First-principles data

According to r²SCAN, Al2 Ni1 Si1 in No. 164 has a V<sub>zz</sub>(Ni) of 0.95 ×10²¹ V/m², a quadrupole asymmetry parameter for nickel of 0.00, a Ni quadrupolar coupling magnitude of 3.71 MHz, a position of the highest-frequency peak in the nickel NQR spectrum of 1.85 MHz, a V<sub>zz</sub>(Al) of 1.42 ×10²¹ V/m² and a quadrupole asymmetry parameter for aluminum of 0.00.

At the r²SCAN level, SrLaPdPt in Amm2 shows a V<sub>zz</sub>(Sr) of -1.49 ×10²¹ V/m², a quadrupole asymmetry parameter for strontium of 0.89, a Sr quadrupolar coupling magnitude of 11.0 MHz, a position of the highest-frequency peak in the strontium NQR spectrum of 1.70 MHz, a V<sub>zz</sub>(La) of 5.99 ×10²¹ V/m² and a quadrupole asymmetry parameter for lanthanum of 0.39.

At the r²SCAN level, Au1 Ga1 Ti6 in No. 200 shows a V<sub>zz</sub>(Ti) of 3.54 ×10²¹ V/m², a quadrupole asymmetry parameter for titanium of 0.79, a Ti quadrupolar coupling magnitude of 21.2 MHz, a position of the highest-frequency peak in the titanium NQR spectrum of 4.23 MHz, a V<sub>zz</sub>(Ga) of -0.05 ×10²¹ V/m² and a quadrupole asymmetry parameter for gallium of 0.07.

At the r2SCAN+rVV10 level, C<sub>12</sub>H<sub>16</sub>N<sub>6</sub>Zn in No. 70 shows a V<sub>zz</sub>(Zn) of 10.1 ×10²¹ V/m², a quadrupole asymmetry parameter for zinc of 0.40, a Zn quadrupolar coupling magnitude of 29.7 MHz and a position of the highest-frequency peak in the zinc NQR spectrum of 8.64 MHz.

At the r²SCAN level, Co2 Sc3 Si7 in No. 65 shows a V<sub>zz</sub>(Co) of -0.48 ×10²¹ V/m², a quadrupole asymmetry parameter for cobalt of 0.70, a Co quadrupolar coupling magnitude of 4.83 MHz and a position of the highest-frequency peak in the cobalt NQR spectrum of 0.980 MHz.

At the r2SCAN+rVV10 level, Ac1 Cl6 In1 Rb2 in No. 14 shows a V<sub>zz</sub>(Rb) of 2.15 ×10²¹ V/m², a quadrupole asymmetry parameter for rubidium of 0.98, a Rb quadrupolar coupling magnitude of 6.94 MHz, a position of the highest-frequency peak in the rubidium NQR spectrum of 3.99 MHz, a V<sub>zz</sub>(In) of 1.63 ×10²¹ V/m² and a quadrupole asymmetry parameter for indium of 0.98.

At the r2SCAN+U level, Au1 Fe1 O3 in No. 12 shows a V<sub>zz</sub>(Fe) of 4.39 ×10²¹ V/m² and a quadrupole asymmetry parameter for iron of 0.93.

According to r2SCAN+U+rVV10, Br8 Cu2 Hf1 K1 in No. 2 has a V<sub>zz</sub>(K) of -1.62 ×10²¹ V/m², a quadrupole asymmetry parameter for potassium of 0.36, a K quadrupolar coupling magnitude of 2.36 MHz, a position of the highest-frequency peak in the potassium NQR spectrum of 1.20 MHz, a V<sub>zz</sub>(Cu) of -6.04 ×10²¹ V/m² and a quadrupole asymmetry parameter for copper of 0.65.

According to r²SCAN, Sn2 Y1 Zn2 in No. 63 has a V<sub>zz</sub>(Y) of 0.64 ×10²¹ V/m² and a quadrupole asymmetry parameter for yttrium of 0.16.

According to r²SCAN, Al1 Ca1 Ir2 Si1 in No. 129 has a V<sub>zz</sub>(Ca) of 1.27 ×10²¹ V/m², a quadrupole asymmetry parameter for calcium of 0.00, a Ca quadrupolar coupling magnitude of 1.25 MHz, a position of the highest-frequency peak in the calcium NQR spectrum of 0.268 MHz, a V<sub>zz</sub>(Al) of -0.18 ×10²¹ V/m² and a quadrupole asymmetry parameter for aluminum of 0.00.

At the r²SCAN level, Bi2 Ca1 O4 in No. 43 shows a V<sub>zz</sub>(Ca) of 0.57 ×10²¹ V/m², a quadrupole asymmetry parameter for calcium of 0.26, a Ca quadrupolar coupling magnitude of 0.564 MHz, a position of the highest-frequency peak in the calcium NQR spectrum of 0.120 MHz, a V<sub>zz</sub>(Bi) of 20.0 ×10²¹ V/m² and a quadrupole asymmetry parameter for bismuth of 0.64.

According to r²SCAN, TlCuSe2 in I-42d has a V<sub>zz</sub>(Tl) of 2.84 ×10²¹ V/m², a quadrupole asymmetry parameter for thallium of 0.00, a V<sub>zz</sub>(Cu) of 0.08 ×10²¹ V/m², a quadrupole asymmetry parameter for copper of 0.00, a Cu quadrupolar coupling magnitude of 0.451 MHz and a position of the highest-frequency peak in the copper NQR spectrum of 0.226 MHz.

According to r²SCAN, At1 C2 Ca2 in No. 15 has a V<sub>zz</sub>(Ca) of -2.88 ×10²¹ V/m², a quadrupole asymmetry parameter for calcium of 0.29, a Ca quadrupolar coupling magnitude of 2.84 MHz, a position of the highest-frequency peak in the calcium NQR spectrum of 0.603 MHz, a V<sub>zz</sub>(C) of -5.92 ×10²¹ V/m² and a quadrupole asymmetry parameter for carbon of 0.18.

At the r²SCAN level, Ag2 Au8 Mg1 in No. 12 shows a V<sub>zz</sub>(Mg) of -0.07 ×10²¹ V/m², a quadrupole asymmetry parameter for magnesium of 0.39, a Mg quadrupolar coupling magnitude of 0.317 MHz, a position of the highest-frequency peak in the magnesium NQR spectrum of 0.093 MHz, a V<sub>zz</sub>(Ag) of -1.06 ×10²¹ V/m² and a quadrupole asymmetry parameter for silver of 0.63.

At the r²SCAN level, Ti4MoAu3 in P4/mmm shows a V<sub>zz</sub>(Mo) of 11.6 ×10²¹ V/m², a quadrupole asymmetry parameter for molybdenum of 0.00, a Mo quadrupolar coupling magnitude of 6.16 MHz and a position of the highest-frequency peak in the molybdenum NQR spectrum of 1.85 MHz.

According to r²SCAN, Si2 Ta1 Ti2 in No. 127 has a V<sub>zz</sub>(Ti) of -1.81 ×10²¹ V/m², a quadrupole asymmetry parameter for titanium of 0.14, a Ti quadrupolar coupling magnitude of 10.8 MHz, a position of the highest-frequency peak in the titanium NQR spectrum of 2.31 MHz, a V<sub>zz</sub>(Ta) of -0.27 ×10²¹ V/m² and a quadrupole asymmetry parameter for tantalum of 0.00.